Ti substituting for Zr in Hf2ZrIrAu2Al3 in Amm2 (1 in 4) was studied in r2SCAN, where its substitution energy E<sub>sub</sub> equals 0.63 eV.

Within r2SCAN, Si replacing Ga in GaAl<sub>2</sub>AsSb<sub>2</sub> in I-4m2 (sublattice concentration 1/5) is found to have a substitution energy E<sub>sub</sub> of 1.73 eV.

Within r2SCAN, Er replacing Sn (site 1 of 3) in Sn<sub>3</sub>Si<sub>5</sub> in Pm (sublattice concentration 1/12) (remark: doubtful: it includes the strain energy of another functional's geometry) is found to have a substitution energy E<sub>sub</sub> of 0.70 eV.

Within PBEsol, Ge replacing Al in Y<sub>2</sub>CoAl in P4/mmm (sublattice concentration 1/8) is found to have a substitution energy E<sub>sub</sub> of -0.71 eV.